pristine Mo(110), Cl atom (bonded to 3 Mo of the surface; one of 4 alike) of reacted Si2Cl6 (split into 2 × ClSi (on Mo) and 4 × Cl (on Mo)), adsorbed at an areal density of 0.89/nm²
functional: RPBE ΔSCF on r²SCAN+rVV10 geometries
remark: not checked against measurements; other products may be lower
ΔE_B(Cl 2p3/2) relative to Si-bonded Cl in Si₂Cl₆ gas with the surface's pre-adsorption work function added: -2.60 eV

wurtzite GaN with Zn on 8.33% of the cation sites and Nb on 4.17% of the cation sites, stress-free, one quasi-random Ga42Zn4Nb2N48 cell, lowest unconstrained path found for polarization reversal in 48 formula units
functional: HSE06 on r²SCAN+rVV10 geometries
remark: not checked against measurements
polarization switching barrier: 104.0 meV per formula unit